Simulation summary

According to r²SCAN, tetragonal Sr₂Ir₄CuSb₃ (P4̄m2) (remark: doubtful) has a volume of 20.9 Å³ per atom.

According to PBEsol, BaTa7O9 (P4/mmm) has a volume of 12.6 Å³ per atom.

At the PET-OMat-S (machine-learned potential) level, Hf3NbC2Si2 (P3m1) (+3% uniaxial strain along [1-100]) shows a volume of 15.4 Å³ per atom.

According to PET-OMat-S (machine-learned potential), tetragonal TiNb₂Si₂ (P4/mbm) has a volume of 15.8 Å³ per atom.

At the HISS+SOC level, ZrIr2Co (P4/mmm) (-1.2% biaxial strain in the (100) plane) shows a volume of 14.4 Å³ per atom.

According to PET-OMat-S (machine-learned potential), hexagonal BaInP (P6₃/mmc) has a volume of 30.7 Å³ per atom.

At the OFR2 level, Mn2CuSi (F-43m) (remark: doubtful) shows a volume of 11.4 Å³ per atom.

At the PBEsol level, tetragonal Al₄SnGeTe₂ (I4̄) (under uniaxial strain of -2.4% in the [110] direction) shows a volume of 28.0 Å³ per atom.